rhombohedral ScInSe$_2$ (R3m, rhombohedral), nitrogen-on-selenium substitution (N$_\text{Se}$), 3a site, fractional coordinates 0, 0, 0.6, growth limit where the defect forms most readily by r2SCAN+rVV10 with HSE06 band edges → formation energy with Fermi level in mid gap 0.70 eV
tetragonal digallium pentatelluride (Ga$_2$Te$_5$) (I4/m, tetragonal), antimony-on-tellurium substitution (Sb$_\text{Te}$), Wyckoff site 8h, x = 0.19, y = 0.33, z = 0, growth conditions giving the lowest defect formation energy by r2SCAN+rVV10 with HSE06 band edges (remark: further charges may be stable) → formation energy with Fermi level in mid gap 0.88 eV
Y3Ni6Al2 (Im-3m), neutral Al vacancy, Al-rich by r²SCAN → defect formation energy 2.72 eV
hexagonal SnTaS$_2$ (P6$_3$/mmc, hexagonal), (10$\bar{1}$1)-oriented surface, terminated by a half layer of Sn over S by r²SCAN → outer atoms move out from slab middle (Sn) -0.38 Å